(100)-oriented Sc2AgGa2 surface in P4/mbm, 13.4 Å film | GGA-PBEsol | surface energy: 1.64 J/m²
Pt2In3 in P-3m1, Ga substituting for Pt, 1 in 12 | r²SCAN (remark: doubtful) | ΔE_sub: 2.12 eV
Ca2ZnGa3Al4 in P-4m2 | HSE | DOS within ~0.4 eV of EF: 0.202 states/eV per atom
scheelite SrWO4, substitutional iridium impurity at the tungsten site, 1 in 4 | TASK | total spin magnetic moment of the cell: 0.999 μ_B | max. atomic spin moment ms: 0.451 μ_B
NaBa3Ru2O9 in P-3m1, neutral sodium-on-barium antisite defect (site 1 of 2), 30-atom cell, from the pure elements | r²SCAN | formation energy: 4.29 eV
HfCr3Zn2N2 in Cm | HSE | max. atomic spin moment ms: 2.832 μ_B
(101)-oriented NiGe4 surface in P4/nbm, 3.8 Å film | vdW-DF-C09 | vacuum work function: 4.65 eV
HfTiSi2O8 in Immm, (010) surface, 9.4 Å film | HISS | electron affinity χ: 6.05 eV
La10Sn4O3 in I4/mmm, neutral lanthanum-site vacancy (site 3 of 4), 34-atom cell | r²SCAN | maximum host-atom displacement: 0.278 Å
NbSn2 in I4/mmm | SOGGA | DOS within ~0.2 eV of EF: 0.389 states/eV per atom | average Fermi velocity: 5.813 10⁵ m/s
Ca2Au2Zn in P4/mbm, (100) surface, 11.0 Å film | sX-LDA | calculated E_gap: 0.00 eV
Ca3Ga5 in P2_1/m, neutral calcium-site vacancy (next to 6 Ca and 9 Ga), 32-atom cell | GGA-PBEsol | DOS within ~0.4 eV of EF: 0.373 states/eV per atom
Sc3InN4 in Cmmm, neutral indium-on-scandium antisite defect (site 3 of 3), 32-atom cell | r2SCAN+D3(BJ) | calculated maximum gap around the Fermi energy: 1.445 eV | calculated HOMO-LUMO gap: 1.445 eV
MgY3Pd2CuAl2 in Amm2, (010) surface, 12.3 Å film | vdW-DF-C09 | vacuum work function: 2.62 eV
Ti2GaC MAX phase | r2SCAN-L | DOS within ~0.4 eV of EF: 0.387 states/eV per atom
LaIrCoO6 in P312, (11-20) surface, 5.0 Å film | r²SCAN | max. atomic spin moment ms: 2.752 μ_B
C2N2H5Cl in Cmc21, sheet, 3 layers | rVV10 | calculated Eg^dir: 2.981 eV
Ca4Y7PbO16 in Cm, close pair | B1WC | calculated maximum gap around the Fermi energy: 2.819 eV | calculated HOMO-LUMO gap: 2.819 eV
Ca2LaNbO6 in R3, substitutional phosphorus impurity at the oxygen site (next to 2 Ca, 1 La and 1 Nb), 1 in 18 | GGA-PBEsol (remark: doubtful) | calculated maximum gap around the Fermi energy: 1.242 eV
VFeCoGa in F-43m | r²SCAN (remark: doubtful) | DOS within ~0.4 eV of EF: 0.685 states/eV per atom | electron spin polarization in an energy window around EF: 34.10 % | max. atomic spin moment ms: 1.153 μ_B
Zr5GaIn2 in I4/mcm | GGA-PBEsol | DOS within ~0.4 eV of EF: 1.074 states/eV per atom
In2Al3Ga3Te4S4 in Cm | r2SCAN+D3(BJ) | formation energy referenced to the P3m1 phases of InGa3Te2S2 and InAl3Te2S2: -13.63 meV atom⁻¹
Ba3NiN2O in P4/mmm, neutral barium interstitial, 28-atom cell | GGA-PBEsol (remark: doubtful: the moment doesn't fit the electron count, so bands are partly filled on this k-mesh) | DOS within ~0.4 eV of EF: 0.382 states/eV per atom | electron spin polarization in an energy window around EF: -24.79 % | total spin magnetic moment of the cell: 5.694 μ_B | max. atomic spin moment ms: 0.860 μ_B
Ba2Sr2P2O in I4/mmm | GGA-PBEsol | E_form: -1.61 eV per atom